Cu3Rh2Ir6PS16 (I-42m), (100) surface
functional: r2SCAN meta-GGA
specific surface energy: 0.74 J/m^2

Sc3N (P-3m1), (10-13) facet
functional: r2SCAN meta-GGA
specific surface energy: 1.37 J/m^2

AlP3O6F6 (R-3c), (11-20) facet
functional: r2SCAN+rVV10
specific surface energy: 0.03 J/m^2

TaCs9As8I6 (P4), (102) facet
functional: r2SCAN+rVV10
remark: perhaps lowered by a distortion
specific surface energy: 0.24 J/m^2

CdHg2SeS2 (Cmc2_1), (310) facet
functional: r2SCAN+rVV10
remark: perhaps lowered by a distortion
specific surface energy: 0.36 J/m^2

Cr8Cd3GeS16 (P-4m2), (001) facet
functional: r2SCAN meta-GGA
specific surface energy: 0.65 J/m^2

Os3V2Ti3 (R-3m), (01-12) facet
functional: r2SCAN meta-GGA
specific surface energy: 3.10 J/m^2

CoYC (P4_2/mmc), (102) facet
functional: DFT (PBEsol)
specific surface energy: 1.87 J/m^2

Nb2LaO6 (Pnma), (301) facet
functional: r2SCAN meta-GGA
specific surface energy: 1.06 J/m^2

VBO4 (I-4), (112) facet
functional: r2SCAN meta-GGA
specific surface energy: 0.32 J/m^2

Ni9ZrHf2 (R-3m), (01-12) facet, spin polarisation off
functional: r2SCAN meta-GGA
specific surface energy: 2.43 J/m^2

Cs3SI (Cmcm), (011) surface
functional: r2SCAN meta-GGA
specific surface energy: 0.15 J/m^2